When hexagonal RbSe2Yb (P6_3/mmc, no. 194) is calculated with HSE06+BSE, the binding energy E_b of the lowest-energy direct exciton is 0.469 eV and the refractive index at 589 nm including excitonic effects is 2.601.
When tetragonal Li2MgS4Si (I-4, no. 82) is calculated with HSE06+BSE, the binding energy E_b of the lowest-energy direct exciton is 0.445 eV and the refractive index at 589 nm including excitonic effects is 2.256.